| Compound | Space group | Case | Method | Remark | Result |
|---|---|---|---|---|---|
| CuLaSe2 | P2_1/c | P_Se center (3-fold site), 1 in 16 | HSE06 hybrid DFT | doubtful | net spin magnetization integrated over the cell 1 Bohr magnetons |
| GaCs3F6 (11-20) surface | R-3 | 10.1 Å film | DFT (PBEsol) | doubtful: the cells may differ in a second way, such as a distortion that only some of them made, so their differences needn't come from the stated change | ionization energy 7.26 eV |
| ZrMgSb2 (10-10) surface | P-3m1 | 3.5 Å film | r2SCAN meta-GGA | - | WF 4.42 eV |
| CdRb4Br6 | R-3c | Ba_Rb center (6-fold site), 1 in 16 | r2SCAN+D3(BJ)-ATM | - | computed widest DOS gap near the Fermi level E_F 3.671 eV; computed E_LUMO − E_HOMO 0.000 eV |
| Co | - | (0001) film, about 15 Å thick, with Fe for the outermost Co | DFT (PBEsol) | - | N(E) within ~0.2 eV of E_F 0.908 states/eV per atom; near-E_F spin polarization -62.84 %; max. atomic spin moment m_s 2.885 Bohr magnetons |
| InHf2C (11-20) surface | R3m | 6.6 Å film | HSE06 hybrid DFT | - | N(E) within ~0.2 eV of E_F 0.595 states/eV per atom |
| Tl13Na3K8 | R-3m | Cs_K center (12-fold site), 1 in 8 | r2SCAN+SOC | - | substitution energy 0.27 eV |
| Sc4Al4SO11 | P1 | middle pair | vdW-DF2 | doubtful: it includes the strain energy of another functional's geometry | pair interaction energy (negative = attractive) -0.585 eV |
| Zr3Fe2Ir | P4/mmm | (110) surface, 9.0 Å film | r2SCAN meta-GGA | - | computed bandgap energy 0.00 eV |
| CdZn3Se2Te2 | P3m1 | (11-20) surface, 4.2 Å film | r2SCAN meta-GGA | - | ionization energy 6.04 eV |
| CrSb3S8 | R-3m | V_S× center (next to 3 Sb), 24-atom cell | r2SCAN+rVV10 | - | N(E) within ~0.4 eV of E_F 0.301 states/eV per atom; near-E_F spin polarization 13.39 %; net spin magnetization integrated over the cell 3.028 Bohr magnetons; max. atomic spin moment m_s 2.675 Bohr magnetons |
| Sr2Ca2Bi2S | I4/mmm | (100) surface, 7.8 Å film | BEEF-vdW | doubtful: it includes the strain energy of another functional's geometry | E_surf 0.67 J m-2 |